1. Al2MgO4 spinel (Fd-3m, No. 227), (001) in-plane biaxial strain of -4.5%: TPSS mean electron effective mass 0.38 m_e
2. chalcopyrite-type LiN2P: revPBE mean electron effective mass 0.46 m_e
3. cubic TeZn: PBE+U mean electron effective mass 0.09 m_e; vs measured: electron mass 0.122 m_e (cubic)
4. zinc blende BeTe, -1% uniaxial deformation along [111]: TASK mean electron effective mass 0.35 m_e
5. tetragonal AlGaLi2Te4 (I-4, No. 82): optB88-vdW mean electron effective mass 0.40 m_e
6. cubic AsB: PBE mean electron effective mass 0.30 m_e
7. akimotoite (MgO3Si) (R-3, No. 148), under 12 GPa pressure: GLLB-SC mean electron effective mass 0.46 m_e
8. zinc-blende CdTe (F-43m): PBE mean electron effective mass 0.05 m_e; vs measured: electron mass 0.1 m_e (zincblende, 300 K)
9. rhombohedral STeZn2 (R3m, No. 160), -1.5% uniaxial deformation along [0001]: PBE+U mean electron effective mass 0.14 m_e
10. vacancy-ordered double perovskite Cl6Rb2Ti: r2SCAN (remark: doubtful) mean electron effective mass 2.66 m_e
11. Nowotny–Juza LiPZn, under 8 GPa pressure: PBEsol+D3(BJ) mean electron effective mass 0.31 m_e
12. CdGeP2 (I-42d), on the lattice of ZnGeP2: PBE mean electron effective mass 0.33 m_e